DFT results

Q: What does r2SCAN+rVV10 give for Sc$_{7}$P$_{3}$ [P6$_{3}$mc]?
A: The width of the hyperbolic energy window is 0.00 eV, the metric chroma (C*) is 17, the CIELAB lightness is 71, the colour coordinate a* is 6, the CIE b* is 16 and the smallest principal plasma frequency ħω_p is 0.93 eV.

Task: estimate the DFT (r2SCAN) result for CaAgAs [P$\bar{6}$2m].
Answer: width of the hyperbolic energy window 0.00 eV, metric chroma (C*) 8, CIELAB lightness 69, colour coordinate a* -1, CIE b* -8 and solar absorptance α$_{s}$ (flat surface) 61 %

Task: estimate the DFT (r2SCAN) result for Pt$_{2}$Cu$_{3}$ [R$\bar{3}$m].
Answer: width of the hyperbolic energy window 0.00 eV, metric chroma (C*) 8, CIELAB lightness 86, colour coordinate a* 1, CIE b* 8 and smallest principal plasma frequency ħω_p 5.32 eV

Q: What does DFT (r2SCAN) give for Ho$_{2}$Hg [Pnma]?
A: The width of the hyperbolic energy window is 0.00 eV, the metric chroma (C*) is 10, the CIELAB lightness is 79, the colour coordinate a* is -1, the CIE b* is 10 and the smallest principal plasma frequency ħω_p is 1.52 eV.

Task: estimate the DFT (r2SCAN) result for YCu$_{2}$Si$_{2}$ [I4/mmm].
Answer: width of the hyperbolic energy window 0.00 eV, metric chroma (C*) 5, CIELAB lightness 75, colour coordinate a* 5, CIE b* 0.0 and smallest principal plasma frequency ħω_p 4.97 eV

Task: estimate the r2SCAN+rVV10 result for LiSr$_{3}$Al [Cmcm].
Answer: width of the hyperbolic energy window 0.00 eV, metric chroma (C*) 12, CIELAB lightness 73, colour coordinate a* 11, CIE b* 3 and smallest principal plasma frequency ħω_p 2.18 eV

Task: estimate the r2SCAN+rVV10 result for VTe$_{2}$ [P$\bar{6}$m2].
Answer: width of the hyperbolic energy window 0.00 eV, metric chroma (C*) 4, CIELAB lightness 69, colour coordinate a* 0.00, CIE b* -4 and solar absorptance α$_{s}$ (flat surface) 57 %

Q: What does DFT (r2SCAN) give for ordered W$_{0.875}$Mo$_{0.125}$ [Im$\bar{3}$m]?
A: The width of the hyperbolic energy window is 0.00 eV, the metric chroma (C*) is 3, the CIELAB lightness is 79.4, the colour coordinate a* is -2, the CIE b* is 3 and the smallest principal plasma frequency ħω_p is 7.44 eV.

Q: What does DFT (r2SCAN) give for Ti$_{5}$FeSb$_{2}$ [I4/mcm]?
A: The width of the hyperbolic energy window is 0.00 eV, the metric chroma (C*) is 4, the CIELAB lightness is 76.1, the colour coordinate a* is 2, the CIE b* is 3 and the smallest principal plasma frequency ħω_p is 2.08 eV.

Task: estimate the DFT (r2SCAN) result for Zr$_{3}$S [Cmcm].
Answer: width of the hyperbolic energy window 0.00 eV, metric chroma (C*) 3, CIELAB lightness 79, colour coordinate a* 2, CIE b* 2 and smallest principal plasma frequency ħω_p 2.41 eV

Q: What does DFT (r2SCAN) give for Ca$_{3}$Ag$_{2}$Ge [P$\bar{3}$m1]?
A: The width of the hyperbolic energy window is 0.00 eV, the metric chroma (C*) is 6, the CIELAB lightness is 77.6, the colour coordinate a* is 2, the CIE b* is 6 and the smallest principal plasma frequency ħω_p is 3.15 eV.

Q: What does DFT (r2SCAN) give for Ta$_{3}$Al [Pm$\bar{3}$n]?
A: The width of the hyperbolic energy window is 0.00 eV, the metric chroma (C*) is 4, the CIELAB lightness is 82, the colour coordinate a* is -2, the CIE b* is 3 and the smallest principal plasma frequency ħω_p is 4.60 eV.